DFT results

Task: estimate the EAM (force field) result for Co4Cu3Ni (Immm).
Answer: Voigt–Reuss–Hill shear modulus 65.03 GPa, E$_{Hill}$ 171.4 GPa, Poisson's ratio (Hill) 0.318, longitudinal wave velocity of the polycrystalline aggregate 5.238 km s⁻¹, isotropic aggregate V$_{S}$ 2.706 km s⁻¹ and Debye temperature from elastic wave velocities 401.5 K

Task: estimate the SevenNet-l3i5 (machine-learned potential) result for Ga$_{2}$MnBa$_{2}$O$_{6}$ (R$\bar{3}$m).
Answer: Voigt–Reuss–Hill shear modulus 15.81 GPa, E$_{Hill}$ 44.13 GPa, elastic stiffness c11 164.2 GPa, elastic stiffness c12 63.06 GPa, elastic stiffness c13 29.12 GPa and elastic stiffness c33 97.95 GPa

Q: What does PBEsol give for BaZnBiH (P3m1) (on the lattice of SrZnBiH)?
A: The Voigt–Reuss–Hill shear modulus is 36.83 GPa, the E$_{Hill}$ is 91.42 GPa, the elastic stiffness c11 is 133.8 GPa, the elastic stiffness c12 is 39.78 GPa and the elastic stiffness c13 is 36.82 GPa.

Task: estimate the SevenNet-0 (machine-learned potential) result for CdSr$_{2}$SeO$_{6}$ (Fm$\bar{3}$m).
Answer: Voigt–Reuss–Hill shear modulus 41.26 GPa, E$_{Hill}$ 110.6 GPa, elastic stiffness c11 194.2 GPa, elastic stiffness c12 75.60 GPa, elastic stiffness c44 32.25 GPa and Poisson's ratio (Hill) 0.340

Task: estimate the PBEsol result for Ga₂SSeTe (Cm).
Answer: Voigt–Reuss–Hill shear modulus 18.41 GPa, E$_{Hill}$ 45.81 GPa, Poisson's ratio (Hill) 0.244, longitudinal wave velocity of the polycrystalline aggregate 3.341 km s⁻¹ and isotropic aggregate V$_{S}$ 1.944 km s⁻¹

Task: estimate the PBEsol result for ordered In$_{1.5}$Al$_{0.5}$O$_{3}$ (Cmc2$_{1}$).
Answer: Voigt–Reuss–Hill shear modulus 59.26 GPa, E$_{Hill}$ 158.3 GPa, Poisson's ratio (Hill) 0.336, longitudinal wave velocity of the polycrystalline aggregate 6.079 km s⁻¹ and isotropic aggregate V$_{S}$ 3.023 km s⁻¹

Task: estimate the MACE-MPA-0 (machine-learned potential) result for Nb$_{4}$Ti (I4/m).
Answer: Voigt–Reuss–Hill shear modulus 19.26 GPa, E$_{Hill}$ 55.28 GPa, elastic stiffness c11 185.4 GPa, elastic stiffness c12 139.1 GPa, elastic stiffness c13 108.0 GPa and elastic stiffness c33 194.7 GPa

Q: What does PET-OMat-S (machine-learned potential) give for CuTi$_{4}$Te$_{8}$ (F$\bar{4}$3m)?
A: The Voigt–Reuss–Hill shear modulus is 18.94 GPa, the E$_{Hill}$ is 48.98 GPa, the elastic stiffness c11 is 65.10 GPa, the elastic stiffness c12 is 26.58 GPa, the elastic stiffness c44 is 18.73 GPa and the Poisson's ratio (Hill) is 0.293.

Q: What does MACE-MPA-0 (machine-learned potential) give for HgZn6Te7 (R3m)?
A: The Voigt–Reuss–Hill shear modulus is 18.99 GPa, the E$_{Hill}$ is 49.76 GPa, the elastic stiffness c11 is 73.65 GPa, the elastic stiffness c12 is 31.10 GPa, the elastic stiffness c13 is 25.68 GPa and the elastic stiffness c33 is 81.37 GPa.

Task: estimate the PET-MAD-S 1.6 (machine-learned potential) result for InAg$_{6}$Mg$_{5}$ (Immm).
Answer: Voigt–Reuss–Hill shear modulus 27.84 GPa, E$_{Hill}$ 73.35 GPa, Poisson's ratio (Hill) 0.317, longitudinal wave velocity of the polycrystalline aggregate 3.939 km s⁻¹, isotropic aggregate V$_{S}$ 2.038 km s⁻¹ and Debye temperature from elastic wave velocities 258.1 K

Q: What does PET-OMat-S+D3(BJ) (machine-learned potential) give for BiCa$_{4}$Te$_{2}$Br (Cmme)?
A: The Voigt–Reuss–Hill shear modulus is 22.83 GPa, the E$_{Hill}$ is 57.06 GPa, the highest Γ-point phonon frequency of the simulation cell is 226.8 cm^-1, the relative energy vs. I4/mmm ordering is 17.20 meV atom⁻¹, the Poisson's ratio (Hill) is 0.250 and the longitudinal wave velocity of the polycrystalline aggregate is 3.813 km s⁻¹.

Q: What does PET-OMat-S (machine-learned potential) give for Al$_{4}$Ni$_{2}$PtIr (R$\bar{3}$m)?
A: The Voigt–Reuss–Hill shear modulus is 37.17 GPa, the E$_{Hill}$ is 104.2 GPa, the elastic stiffness c11 is 280.9 GPa, the elastic stiffness c12 is 142.1 GPa, the elastic stiffness c13 is 113.3 GPa and the elastic stiffness c33 is 299.4 GPa.

Q: What does PET-OMAD-S (machine-learned potential) give for In$_{3}$Ag$_{2}$Au$_{4}$ (C2/m)?
A: The Voigt–Reuss–Hill shear modulus is 18.58 GPa, the E$_{Hill}$ is 52.22 GPa, the Poisson's ratio (Hill) is 0.405, the longitudinal wave velocity of the polycrystalline aggregate is 2.976 km s⁻¹, the isotropic aggregate V$_{S}$ is 1.190 km s⁻¹ and the Debye temperature from elastic wave velocities is 150.5 K.

Q: What does SOGGA give for SrGeH$_{6}$ (R$\bar{3}$m)?
A: The Voigt–Reuss–Hill shear modulus is 22.45 GPa, the E$_{Hill}$ is 57.63 GPa, the elastic stiffness c11 is 85.31 GPa, the elastic stiffness c12 is 21.46 GPa and the elastic stiffness c13 is 9.66 GPa.

Q: What does SevenNet-0+D3(BJ) (machine-learned potential) give for ordered CuScSi$_{0.5}$Ge$_{0.5}$Se$_{4}$ (C2)?
A: The Voigt–Reuss–Hill shear modulus is 10.76 GPa, the E$_{Hill}$ is 29.32 GPa, the Poisson's ratio (Hill) is 0.362, the longitudinal wave velocity of the polycrystalline aggregate is 3.300 km s⁻¹, the isotropic aggregate V$_{S}$ is 1.534 km s⁻¹ and the Debye temperature from elastic wave velocities is 176.8 K.

Task: estimate the PBEsol result for C14H18Br2At2N2 (P-1).
Answer: Voigt–Reuss–Hill shear modulus 2.29 GPa, E$_{Hill}$ 5.86 GPa, Poisson's ratio (Hill) 0.281, longitudinal wave velocity of the polycrystalline aggregate 1.690 km s⁻¹ and isotropic aggregate V$_{S}$ 0.933 km s⁻¹